crystal & case & method & remark & result \\
\hline
bare TiN(100) surface & reaction [C2F3O2]* + Mo(CO)6 → [C2F3O2]Mo(CO)5* + CO at a full inhibitor layer of CF3COOH (bound by CF3COOH → C2O2F3* + ½ H2; 5.6 per nm²), less one molecule per cell,, supercell area 1.78 nm², p$_{gas}$ = 10 Pa & transition-state theory on r2SCAN+rVV10 & not checked against measurements; from a constrained structure, not a true saddle; the final products' energy is unknown; with estimated vibrations & log10 of the site-normalised net rate (s⁻¹) at 150 °C, parallel reactions not considered -49.9; log10 of the site-normalised net rate (s⁻¹) at 250 °C, parallel reactions not considered -40.7; log10 of the site-normalised net rate (s⁻¹) at 350 °C, parallel reactions not considered -34.5 \\
amorphous HfO2 with 6.7 OH per nm², carrying the product of O-H* + Ru(PhEt)(Et-chd) → O-Ru(PhEt)(Et-chd·H)* & reaction Ru(PhEt)(Et-chd·H)* + H2 → RuH(PhEt)* + Et-chd·H2, 1.19 nm² cell, gas at 10 Pa & transition-state theory on optB88-vdW//r2SCAN+rVV10 & not checked against measurements; a lower path may exist; one patch of a glass that a learned potential made; the precursor's own reaction is doubtful; the saddle may be that of another motion & log10 of the site-normalised net rate (s⁻¹) at 150 °C, parallel reactions not considered -7.3; log10 of the site-normalised net rate (s⁻¹) at 250 °C, parallel reactions not considered -5.3; log10 of the site-normalised net rate (s⁻¹) at 350 °C, parallel reactions not considered -4.0; log10 of the site-normalised net rate (s⁻¹) at 450 °C, parallel reactions not considered -3.0 \\
Cu(100), with half a layer of Cl in fourfold hollows (c(2×2)) & reaction HfCl4 → HfCl4 (which only trades Cl with the surface, and is left with no bond to it), 1.01 nm² cell, gas at 10 Pa & transition-state theory on rev-vdW-DF2//r2SCAN+rVV10 & this method missed its lab check on sticking probabilities; a product has no bond to the surface, and might desorb; the product can fall back, so it assumes a further step that takes 1 s & log10 of the site-normalised net rate (s⁻¹) at 150 °C, parallel reactions not considered -10.5; log10 of the site-normalised net rate (s⁻¹) at 250 °C, parallel reactions not considered -9.6; log10 of the site-normalised net rate (s⁻¹) at 350 °C, parallel reactions not considered -9.9; log10 of the site-normalised net rate (s⁻¹) at 450 °C, parallel reactions not considered -10.2 \\
O-Ru(cymene)(chd·H)*-decorated amorphous SiO$_2$ (4.1 OH per nm²), made by O-H* + Ru(cymene)(chd) → O-Ru(cymene)(chd·H)* & reaction Ru(cymene)(chd·H)* + H2 → RuH(cymene)* + chd·H2, supercell area 1.45 nm², p$_{gas}$ = 10 Pa & transition-state theory on HSE06-D3(BJ)//r2SCAN+rVV10 & not checked against measurements; a higher saddle may lie on the way; a lower path may exist; a structure isn't fully relaxed; one patch of a glass that a learned potential made; the precursor's own reaction is doubtful; the slab has a lower form; with estimated vibrations & log10 of the site-normalised net rate (s⁻¹) at 150 °C, parallel reactions not considered -11.4; log10 of the site-normalised net rate (s⁻¹) at 250 °C, parallel reactions not considered -8.7; log10 of the site-normalised net rate (s⁻¹) at 350 °C, parallel reactions not considered -6.9; log10 of the site-normalised net rate (s⁻¹) at 450 °C, parallel reactions not considered -5.5 \\
clean W(110) surface & reaction HfCl4 → HfCl3* + Cl* at a full inhibitor layer of (3-aminopropyl)triethoxysilane (bound by APTES → SiC7H18NO2* + C2H5O*; 1.3 per nm²), less one molecule per cell,, supercell area 1.48 nm², p$_{gas}$ = 10 Pa & transition-state theory on optB88-vdW//r2SCAN+rVV10 & not checked against measurements; the product can fall back, so it assumes a further step that takes 1 s; with estimated vibrations & log10 of the site-normalised net rate (s⁻¹) at 150 °C, parallel reactions not considered -1.9; log10 of the site-normalised net rate (s⁻¹) at 250 °C, parallel reactions not considered -1.5; log10 of the site-normalised net rate (s⁻¹) at 350 °C, parallel reactions not considered -1.2 \\
bare Ru(0001) & reaction Ru(EtCp)2 → C14H17Ru* + H* (by C-H scission; Ru(EtCp)2 = bis(ethylcyclopentadienyl)ruthenium) at a full inhibitor layer of pinacolborane (bound by HBpin → BC6H12O2* + ½ H2; 2.5 per nm²), 1.57 nm² cell, gas at 10 Pa & transition-state theory on optB88-vdW//r2SCAN+rVV10 & not checked against measurements; assumes that the H is carried off; with estimated vibrations & log10 of the site-normalised net rate (s⁻¹) at 150 °C, parallel reactions not considered -13.3; log10 of the site-normalised net rate (s⁻¹) at 250 °C, parallel reactions not considered -11.1; log10 of the site-normalised net rate (s⁻¹) at 350 °C, parallel reactions not considered -9.5 \\